First-principles data

1. yavapaiite-type BaGe(PO4)2: DD-r2SCANH with spin-orbit coupling offset of the lowest direct gap above the band gap computed with DD-r²SCANH 0.14 eV
2. Cu7V6O19 (P-1): r2SCAN+U rigidity modulus 34 GPa, E 95 GPa
3. Gd8Al7SbO24 (P-1), (0 2 -1) face: DFT-r2SCAN surface energy 1.2 J m⁻²
4. CdZn4Se4S (Imm2): G0W0@r2SCAN (with r2SCAN's spin-orbit coupling added) theoretical lowest direct energy gap at the G0W0 level including spin–orbit interaction 2.53 eV, theoretical difference between the direct and fundamental band gaps (G0W0+SOC) 0.00 eV
5. Ba3FeNb2O9 (P-3m1): DFT-HSE06 theoretical band gap E_g 1.6 eV
6. Bi2In4S9 (P21/m): r2SCAN+rVV10, quasi-harmonic to first order mean linear thermal expansion coefficient at 300 K from r2SCAN 9.4 10⁻⁶/K, mean α_L (r²SCAN, 300–1000 K) 9.8 10⁻⁶/K, thermodynamic Gruneisen parameter γ_th at T = 300 K from the r2SCAN meta-GGA 0.59, thermal pressure coefficient αK_T at 300 K calculated with r²SCAN 0.96 MPa/K
7. Cr2Rh4C (P-3m1): DFT-r2SCAN volume 12 Å3/atom
8. MoP2O7 (Pa-3): harmonic phonons (r2SCAN+U, with PBEsol+U's Born charges) r2SCAN+U frequency of the lowest zone-center optical mode (imaginary reported as negative) -191 cm-1, max. phonon frequency at q = 0 (r2SCAN+U, without NAC) 1288 cm-1, r2SCAN+U frequency of the lowest cell-doubling zone-boundary phonon (imaginary modes listed as negative) -253 cm-1, largest imaginary phonon frequency (r2SCAN+U, reported as negative, 0 if none) -253 cm-1, phonon ω_max (r2SCAN+U) 1293 cm-1
9. HfV3O9 (Cc): r2SCAN+U site magnetic moment (max.) 0.68 μ_B, saturation magnetic polarisation J_s 0.00 T, energy of the lowest non-ferromagnetic order relative to the ferromagnetic state -1 meV per magnetic atom
10. GdScGe2O7 (C2): DFT-r2SCAN volume 13 Å3/atom
11. NaTl-type LiZn: DFT-PBEsol magnetic moment 0.0 μB per atom
12. DyRhZn (Pnma), (102) surface, slab: large: DFT-r2SCAN r²SCAN adsorption energy of S -3.205 eV